Simulation summary

## SiCl4 on an initially clean (110) surface of GaAs, coverage 0.74 per nm², intact
r2SCAN+rVV10 results
remark: at best metastable, as a reacted form is lower in r2SCAN+rVV10
min. nonbonded d(Cl···Ga), Cl in adsorbate, Ga in surface: 3.12 Å
maximum adsorption-induced Si–Cl bond length change: 0.015 Å